Computed values

r2SCAN gives monoclinic PdAg4Au intermetallic in C2/m, monoclinic a R(450 nm) of 54 %, a R(550 nm) of 61 %, a R(633 nm) of 67 % and a R(650 nm) of 69 %.